DFT (r2SCAN) run on Ga5Si9As6 (P-4m2) finished: enthalpy of formation = -0.18 eV/atom
DFT (r2SCAN) run on K2Mg3AgSb3 (P-62m) finished: enthalpy of formation = -0.54 eV/atom
r²SCAN+rVV10 run on KNaMg2H6 (Fm-3m) finished: crystal density = 1.64 g/cm3, signed distance to the hull of all other phases (positive above) = 13 meV atom⁻¹, cohesive energy = 2.30 eV/atom
DFT (PBEsol) run on Zr2Nb2MoAl (Cmcm) finished: net magnetization = 0.00 μB per atom
DFT (PBEsol) run on CsPb3 (P63/mmc) finished: V/N = 39.2 Å³ per atom
r²SCAN, for the best-conducting or the mean polarisation run on ZrRuSi (P-62m), wavelength: 633, thickness: 10 (remark: above a zero of ε1 at 1.47 eV that is too damped to count) finished: ħω_p of the lowest plasmon (most conductive polarisation or polarisation average) = 20.11 eV
r²SCAN+rVV10 run on La2GeCl2 (C2/m) finished: net magnetization = 0.00 μB per atom
r²SCAN with independent particles and HSE06's gap, at 589 nm run on beta-Al2TiO5 (Cmcm) finished: Δn at 589 nm (for hν < direct E_g) = 0.110, real part of the refractive index at 589 nm (provided the direct gap exceeds the photon energy) = 1.95